DFT results

According to rev-vdW-DF2, the reaction Mo((CH3)3CN)2(N(CH3)2)2* → Mo((CH3)3CN)(N(CH3)2)2* + (CH3)3CN* on Mo(110) precovered with 4.6 NH per nm² (simulation cell of 1.75 nm² in the surface plane) has a dTS(Mo-N), breaking bond of 3.59 Å, a magnitude of the TS imaginary frequency with the slab atoms held fixed of 105 cm⁻¹, a net Bader charge of the adsorbate at the transition state of -1.72 e and a ΔE_ZPE‡ for the forward reaction of -0.01 eV.
According to rev-vdW-DF2, the reaction Mo((CH3)3CN)2(N(CH3)2)2* → Mo((CH3)3CN)2(N(CH3)2)* + N(CH3)2* on Si-terminated hexagonal MoSi2(10-11) has a dTS(Mo-N), breaking bond of 2.84 Å, a magnitude of the TS imaginary frequency with the slab atoms held fixed of 58 cm⁻¹, a net Bader charge of the adsorbate at the transition state of -1.58 e and a ΔE_ZPE‡ for the forward reaction of -0.03 eV.
At the rev-vdW-DF2 level, the reaction Mo((CH3)3CN)2(N(CH3)2)(NH)* → Mo((CH3)3CN)2(NH)* + N(CH3)2* on Mo/N-terminated β-Mo2N(001) (remark: the program warned about an electronic state) shows a dTS(Mo-N), breaking bond of 3.50 Å, a magnitude of the TS imaginary frequency with the slab atoms held fixed of 134 cm⁻¹, a net Bader charge of the adsorbate at the transition state of -1.73 e and a ΔE_ZPE‡ for the forward reaction of -0.06 eV.
At the rev-vdW-DF2 level, the reaction Mo((CH3)3CN)2(N(CH3)2)* → Mo((CH3)3CN)2* + N(CH3)2* on Si-terminated Mo3Si(110) shows a dTS(Mo-N), breaking bond of 3.03 Å, a magnitude of the TS imaginary frequency with the slab atoms held fixed of 53 cm⁻¹, a net Bader charge of the adsorbate at the transition state of -2.07 e and a ΔE_ZPE‡ for the forward reaction of -0.04 eV.